DFT results

Formula & Space group & Case & Functional & Remark & Formation enthalpy [eV] \\
\hline
Ge$_3$SiSn$_2$ & P3m1 & neutral Sn vacancy (V$_{Sn}$) (site 2 of 2), 24-atom supercell, elemental reference states & r²SCAN & - & 2.68 \\
HfN$_3$Ti$_2$ & I4/mmm & neutral N vacancy (V$_{N}$) (next to 1 Hf and 5 Ti), 30-atom supercell, elemental reference states & GGA-PBE & doubtful: it includes the strain energy of another functional's geometry & 3.38 \\